{"formula": "gas-phase dissociative electron attachment e⁻ + SiMe(NH2)3 → SiMe(NH2)2 + NH2⁻", "xc": "ωB97M-V//ωB97X-D3(BJ)", "remark": "not checked against measurements", "thermochemical threshold Eth(0 K) [eV]": 4.17}
{"formula": "gas-phase ion-pair formation e⁻ + WO2(NMe2)2 → WO(NMe2)2⁺ + O⁻ + e⁻", "xc": "PBE0-D3(BJ)//ωB97X-D3(BJ)", "remark": "not checked against measurements", "thermochemical threshold Eth(0 K) [eV]": 11.99}
{"formula": "CH3OCF2 + F⁺ + 2e⁻ channel in the electron ionization of gas-phase CF3OCH3", "case": "parent molecule: methyl trifluoromethyl ether", "xc": "B2GP-PLYP-D3(BJ)//ωB97X-D3(BJ)", "remark": "this method's mean absolute error is over its lab check's limit", "thermochemical threshold Eth(0 K) [eV]": 22.71}
{"formula": "gas-phase DEA channel BH3(AsH3) + e⁻ → BH2(AsH3)⁻ (rearranged) + H", "xc": "B2GP-PLYP-D3(BJ)//ωB97X-D3(BJ)", "remark": "not checked against measurements", "thermochemical threshold Eth(0 K) [eV]": 0.57}
{"formula": "the gas-phase dissociative ionization e⁻ + Ru(allyl)Cl(CO)3 → Ru(allyl)Cl(CO)2⁺ + CO + 2 e⁻", "xc": "PBE0-D3(BJ)//ωB97X-D3(BJ)", "remark": "not checked against measurements", "thermochemical threshold Eth(0 K) [eV]": 9.77}
{"formula": "gas-phase OH⁺ formation via e⁻ + Lu(OH)2 → Lu(OH) + OH⁺ + 2e⁻", "xc": "CCSD(T)//ωB97X-D3(BJ)", "remark": "not checked against measurements", "thermochemical threshold Eth(0 K) [eV]": 17.35}
{"formula": "gas-phase SiH3⁺ formation via e⁻ + Si2H5Cl → SiH2Cl + SiH3⁺ + 2e⁻", "case": "parent molecule: chlorodisilane", "xc": "CCSD(T)//ωB97X-D3(BJ)", "remark": "not checked against measurements", "thermochemical threshold Eth(0 K) [eV]": 11.34}
{"formula": "gas-phase dissociative ionization e⁻ + Rh(acac)(chd) → Rh(acac)⁺ + chd + 2 e⁻", "case": "acac: acetylacetonato, chd: 1,3-cyclohexadiene", "xc": "ωB97M-V//ωB97X-D3(BJ)", "remark": "not checked against measurements", "thermochemical threshold Eth(0 K) [eV]": 9.93}
{"formula": "the gas-phase dissociative electron attachment e⁻ + SnCl4(PMe3) → SnCl4⁻ + PMe3", "xc": "r2SCAN-D4//ωB97X-D3(BJ)", "remark": "not checked against measurements", "thermochemical threshold Eth(0 K) [eV]": -1.60}
{"formula": "gas-phase dissociative ionization e⁻ + SnMe3(SiCl3) → SnMe2(SiCl3) + CH3⁺ + 2 e⁻", "xc": "r2SCAN-D4//ωB97X-D3(BJ)", "remark": "not checked against measurements", "thermochemical threshold Eth(0 K) [eV]": 12.78}
{"formula": "gas-phase ion-pair formation e⁻ + NHMe → NMe⁺ (rearranged) + H⁻ + e⁻", "case": "parent molecule: methylaminyl radical", "xc": "r2SCAN-D4//ωB97X-D3(BJ)", "remark": "not checked against measurements", "thermochemical threshold Eth(0 K) [eV]": 10.46}
{"formula": "gas-phase ion-pair formation e⁻ + ZnMeCl → ZnMe⁺ + Cl⁻ + e⁻", "xc": "CCSD(T)//ωB97X-D3(BJ)", "remark": "not checked against measurements", "thermochemical threshold Eth(0 K) [eV]": 8.46}